Calculated properties

| formula | case | functional | remark | result |
|---|---|---|---|---|
| amorphous Si37Se63 | - | r2SCAN with HSE06's shift | a learned potential made the glass | real part of the refractive index at 1550 nm 2.210 |
| melt-quenched amorphous Si₀.₆₂Ca₀.₃₈O₀.₇₆N₀.₅₇₃ | - | r2SCAN+rVV10 | a learned potential made the glass | dens. 2.903 g/cm3; modulus of elasticity in tension 111.891 GPa; average coordination number of the cations 4.802; mean bond distance 2.054 Å; E_form -2.317 eV atom⁻¹ |
| a-Ni₄₄Ta₃₁B₁₈P₇ | - | r2SCAN | a learned potential made the glass; this method failed its lab check | total thermal conductivity λ at T = 100 K 1.68 W/mK; total thermal conductivity λ at T = 150 K 2.37 W/mK; total thermal conductivity λ at T = 200 K 3.03 W/mK; total thermal conductivity λ at T = 250 K 3.68 W/mK; total thermal conductivity λ at T = 400 K 5.65 W/mK; total thermal conductivity λ at T = 500 K 7.00 W/mK |
| melt-quenched amorphous Si₀.₉₃Al₀.₀₇O₁.₀₄₅N₀.₆₁₄ | - | r2SCAN with HSE06's shift | a learned potential made the glass | theoretical optical band gap E_g from the Tauc plot 5.189 eV; real part of the refractive index at 633 nm 1.661 |
| melt-quenched amorphous Al₂₅Hf₁₂.₅O₆₂.₅ | holes trapped by the film itself, site-averaged | r2SCAN | the same calculation in HSE06 failed its lab check; a learned potential made the glass | transition level ε(2+/1+) measured from the VBM -0.22 eV; transition level ε(1+/0) measured from the VBM 0.14 eV; transition level ε(2+/0) measured from the VBM -0.04 eV |
| amorphous LaAlO3 | Co on Al's site | HSE06 | this method missed its lab check; a learned potential made the glass | site-to-site standard deviation of the vertical transition level (+1 → 0) relative to the valence band maximum 0.36 eV; site-to-site standard deviation of the vertical transition level (0 → -1) relative to the valence band maximum 0.13 eV; site-to-site standard deviation of the vertical transition level (-1 → 0) relative to the valence band maximum 0.24 eV; site-to-site standard deviation of the vertical transition level (-2 → -1) relative to the valence band maximum 0.31 eV |
| melt-quenched amorphous Si₁₅Ge₅Te₄₅S₃₅ | - | r2SCAN+rVV10 | a learned potential made the glass; the alloy has partly unmixed | harmonic phonon specific heat at 500 K 0.312 J/g·K; harmonic phonon specific heat at 600 K 0.316 J/g·K |
| amorphous Ti85Pb8Nb7 oxide | - | r2SCAN+rVV10 | a learned potential made the glass; this method failed its lab check; its conductivities tend to be low | Allen–Feldman κ at 600 K 1.29 W/mK |
| amorphous Sn51Ga35W14 oxide | - | r2SCAN with HSE06's shift | a learned potential made the glass | theoretical optical band gap E_g from the Tauc plot 3.346 eV; real part of the refractive index at 633 nm 2.007 |
| melt-quenched amorphous 60.6HfO₂-14.3Ta₂O₅-25.1SiO₂ (mol%) | - | r2SCAN | a learned potential made the glass | total dielectric constant (electronic + ionic) 13.970 |
| melt-quenched amorphous Sr₀.₅₈Si₀.₃₇Ta₀.₀₅O₀.₈₁₅N₀.₄₂ | - | a learned potential | - | dens. 4.169 g/cm3; number density (ρ_N) 62.875 atoms/nm³; average coordination number of the cations 5.529 |
| melt-quenched amorphous Si₂₈Ge₁₉Se₄₀S₁₃ | - | r2SCAN+rVV10 | a learned potential made the glass; its conductivities tend to be high | Cahill-Pohl minimum thermal conductivity at 300 K 0.39 W/mK; high-temperature minimum thermal conductivity (Cahill model) 0.40 W/mK; P-wave velocity V_P 3.06 km/s; transverse sound velocity 1.75 km/s |